Computed values

amorphous In-Ga-Zn oxide (In:Ga:Zn = 1:2:1), In atom (neighbours O at 2.08, 2.11, 2.12, 2.16 and 2.17 Å; nearest metal Ga at 3.16 Å; 4.88 Å from the defect) at an O vacancy holding one H (charge 0; as H on metal; the missing O was bonded to 1 In and 2 Zn; nearest metals Zn at 1.8 Å, Zn at 1.8 Å, In at 2.6 Å, Ga at 3.3 Å and Ga at 3.7 Å) by HSE06 on r2SCAN geometries (remark: a learned potential made the glass; this form is never the stable one in HSE06) => atomic s spin population ρ_s in the PAW sphere 0.002 electrons, atomic p spin population (PAW sphere) 0.002 electrons, d-projected spin population within the atomic PAW sphere 0.001 electrons
Ge(001)-(2×1), bare except at the reaction site, reaction PH2* → PH* + H* (decomposition of an adsorbed fragment; the group's H moves to a surface Ge atom that is three or more bonds from its site, and its P atom bonds to a surface Sn atom that is bonded to its site) at the two atoms of one dimer (Ge-PH2 and Sn-H), 2.56 nm² cell by RPBE//r2SCAN+rVV10 (remark: r2SCAN+rVV10 missed its lab check on barriers) => activation energy E_a 2.32 eV, reverse barrier 2.13 eV
C_Si–H complex near the interface between SiO₂ and the polar faces of 4H-SiC, 5.8 Å into the 4H-SiC from interface 1, the Si face, (0001), of 4H-SiC against SiO2 by hybrid DFT (HSE06) (remark: one site in one model; the passivant doesn't stay bonded at the defect; this method missed its lab check) => C1̄3 isotropic hyperfine constant (A_iso) on the maximum-spin atom, charge state 0 98.1 MHz
reaction SiH2SiH2* → 2 SiH2* on Si-terminated C54-TiSi2(111) by optB88-vdW//rev-vdW-DF2 (remark: not checked against measurements) => reaction energy with each species adsorbed separately -0.07 eV
gaseous Cu(PH3)⁻, singlet, in loosely held pieces, anion of: (phosphine)copper by ωB97X-D3(BJ) => Cu-P internuclear distance 4.147 Å
a-HfO₂ (6.7 OH/nm²), reaction [C6H5N]H* + Hf(NEtMe)4 → [C6H5N]Hf(NEtMe)3* + HNEtMe (Hf(NEtMe)4 = tetrakis(ethylmethylamido)hafnium) at a full inhibitor layer of aniline (bound by aniline + OH* → C6H6N* + H2O; 4.2 per nm²), 1.19 nm² cell by r2SCAN+rVV10 (remark: not checked against measurements; one patch of a glass that a learned potential made) => energy of the adsorbed products relative to the separated reactants 1.50 eV, reaction energy including product desorption, relative to the separated reactants 1.06 eV
surface step CH₃C(CH₂)N* + O* → CH₃C(CH)N* + OH* on the (111) face of molybdenum by harmonic transition-state theory on r2SCAN+rVV10//rev-vdW-DF2 (remark: the same calculation in rev-vdW-DF2 missed its lab check on barriers) => lg(k_f/s⁻¹) at 200 °C, site-normalised, unit coverages 4.1, lg(k_f/s⁻¹) at 300 °C, site-normalised, unit coverages 5.6, lg(k_f/s⁻¹) at 400 °C, site-normalised, unit coverages 6.7, log10 of the reverse reaction rate per site in s⁻¹ at unit coverages and 300 °C 4.7
tetragonal HfO₂ (P42/nmc) whose cation sites are 12.5% Al and 6.25% Ti and whose O sites are 3.12% vacant for charge compensation, stress-free, one quasi-random Hf26Al4Ti2O62 cell by r2SCAN+rVV10 (remark: the tetragonal cell is distorted, and is tetragonal only on average) => average Bader charge of Al 2.58 e, average Bader charge of Hf 2.73 e, average Bader charge of Ti 2.34 e, average Bader charge of O -1.39 e
polar orthorhombic (Pca21) ZrO2 with Ni on 9.38% of the cation sites and compensating vacancies on 4.69% of the O sites, stress-free, one quasi-random Zr29Ni3O61 cell by DFT-PBEsol (remark: not checked against measurements) => average high-frequency dielectric constant ε_∞ 5.58
a-InGaZnO₄ (low density, 5.53 g/cc), O atom (bonded to 3 In and 1 Zn; 3.99 Å from the defect) at interstitial H (charge -1; as a hydroxyl; nearest metals Ga at 2.4 Å, Zn at 2.5 Å, Zn at 2.5 Å, Zn at 2.9 Å and Ga at 3.1 Å) by DFT (r2SCAN) (remark: not checked against measurements; a learned potential made the glass; it may ionize in a larger cell; metals trap two of the electrons, and in HSE06 such forms are almost never as stable as charge +1; includes a lasting rearrangement of the glass; without the cell's charged background, about 0.2 eV higher per unit of positive charge; with the core hole its sign may differ) => ΔE_B(O 1s, initial state) with respect to the pristine-film O average 0.42 eV, initial-state O 1s core-level binding energy shift relative to the same atom in the defect-free structure 0.34 eV
methylated a-SiO₂ representing SiOCH, with surface densities of 2.8 nm⁻² for Si-CH₃ and 1.4 nm⁻² for OH, reaction O-H* + HfCpCl3 → O-Hf(C5H5)Cl2* + HCl (HfCpCl3 = trichloro(cyclopentadienyl)hafnium), 1.45 nm² cell, gas at 10 Pa by transition-state theory on ωB97M-V//r2SCAN+rVV10 (remark: not checked against measurements; one patch of a glass that a learned potential made; the slab may have a lower form) => Arrhenius activation energy for desorption of the gaseous product at 250 °C 0.25 eV, lg(k_des/s⁻¹) for gaseous product desorption, T = 250 °C 12.4
ZnF₂(110), top Zn atom (originally bonded to 5 F), 1.65 nm² cell by r2SCAN+rVV10 => Bader partial charge on the zinc atom 1.52 e, shortest Zn-surface bond distance, d_min 1.96 Å
elementary step Mo(NH₃)Cl₃* → Mo(HCl)(NH₂)Cl₂* on β-Mo₂N(001) with Mo/N termination by harmonic transition-state theory on RPBE//rev-vdW-DF2 (remark: the surface itself rearranges; the barrier may be far too high, as the path may not begin at the reactant's lowest pose; only an estimate, as no saddle converged) => lg(k_fwd/s⁻¹) at 200 °C -1.8, lg(k_fwd/s⁻¹) at 300 °C 0.9, lg(k_fwd/s⁻¹) at 400 °C 2.8, base-10 logarithm of the reverse reaction rate constant in s⁻¹ at 300 °C 10.7
bare Ru(0001), reaction Mo(PhEt)2 → C16H19Mo* + H* (by C-H scission; Mo(PhEt)2 = bis(ethylbenzene)molybdenum), 1.01 nm² cell by r2SCAN+rVV10 (remark: this method missed its lab check on barriers; crowded by its periodic images; the adsorbed molecule has a nearly broken bond) => activation energy E_a referenced to the adsorbed state 0.37 eV
an isolated pair of neutral Br and Re atoms, lowest electronic state found, relative to the separate atoms by scalar-relativistic CCSD(T) (remark: not checked against measurements; lacks spin-orbit coupling, which matters here) => interaction energy at a separation of 1.8 Å 3.448 eV, interaction energy at a separation of 2 Å -0.692 eV
two-atom system of uncharged Al and Au in free space, lowest electronic state found, relative to the separate atoms by scalar-relativistic ωB97M-V (remark: not checked against measurements) => interaction energy at a separation of 0.25 Å 9633.5 eV, interaction energy at a separation of 0.3 Å 6172.3 eV, interaction energy at a separation of 0.35 Å 4157.0 eV, interaction energy at a separation of 0.4 Å 2902.0 eV, interaction energy at a separation of 0.45 Å 2070.2 eV, interaction energy at a separation of 0.5 Å 1501.7 eV
GeHF₂⁺ + F + 2e⁻ channel in electron ionization of gaseous GeHF₃ by ωB97M-V//ωB97X-D3(BJ) (remark: not checked against measurements) => minimum energy thermochemically required for the reaction at 0 K 14.37 eV
reaction MoH2Cp2(g) + 2 SiH4(g) → MoSi2(s) + 5 C2H2(g) + 5 H2(g) by CCSD(T) with measured sublimation enthalpies and rev-vdW-DF2's formation energy of the solid => heat of reaction at 298 K (ΔH) 7.06 eV
aqueous cleavage of the B-N bond of B(NH2)(OH)-NHB(NH2)2 (a cluster model of boron nitride) by HF with H3O⁺, 3 further explicit waters, etchant at 1 mol/L, its parts already together, associative path by LC-ωPBE-D3(BJ)/SMD//B3LYP-D4 (remark: this method missed its lab check; probably overstates the barrier, as another protonated group would leave first; rough, as its top isn't a saddle) => ΔG‡(25 °C, largest rise from reactants or any earlier minimum) 75.7 kJ/mol, log10 of the Eyring rate constant per bond (s⁻¹) at 25 °C and 1 M preassociated etchant -0.5
an isolated pair of neutral He and Ge atoms, lowest electronic state found, relative to the separate atoms by scalar-relativistic MP2 (remark: not checked against measurements) => interaction energy at a separation of 2.2 Å 0.121 eV, interaction energy at a separation of 2.4 Å 0.045 eV
surface vacancy in fcc Cu(331), ideal cut by RPBE (remark: not checked against measurements) => formation energy, with the bulk as the reference state 0.24 eV
magnesium iridium zinc boride (Mg₂Ir₅ZnB₂) in P4/mbm, r2SCAN structure by LAK => mean Fermi velocity v_F 7.46 ×10⁵ m/s
SrTiO₃/SrZrO₃ superlattice (perovskite structure, (111) orientation), 3 and 1 cation planes in turn, stress-free, space group P-1, pseudocubic axes a ≤ b ≤ c by PBEsol on r2SCAN+rVV10 geometries (remark: this method missed its lab check) => a-axis high-frequency permittivity ε_∞ 5.82, high-frequency relative permittivity ε_∞ in the b direction 5.79, high-frequency dielectric constant along c 5.82
gas-phase ion-pair formation e⁻ + BMe3(NMe3) → BMe2(NMe3)⁺ + CH3⁻ + e⁻ by B2GP-PLYP-D3(BJ)//ωB97X-D3(BJ) (remark: not checked against measurements) => minimum energy thermochemically required for the reaction at 0 K 8.13 eV